r²SCAN+rVV10 gives orthorhombic La3CTe [#62] a ΔE_f of -0.88 eV atom⁻¹.

r²SCAN predicts that tetragonal Sr2CaPt4Ga3 [#115] has a ΔE_f of -0.91 eV atom⁻¹.